Simulation summary

We ran GGA-PBEsol on a neutral Ca monovacancy (site 2 of 2) in Ca$_2$Au$_2$PSb [No. 156] (periodic cell with 24 atoms) (remark: doubtful) and found that its density of states within about 0.4 eV of the Fermi level is 0.338 states/eV per atom.